compound	theory	remark	ΔE of reaction with adsorbates at infinite separation [eV]
dissociation of adsorbed SiFI3 into adsorbed SiI3 and F on the Ni/Si-terminated NiSi(111) surface	optB88-vdW//rev-vdW-DF2	not checked against measurements	-1.54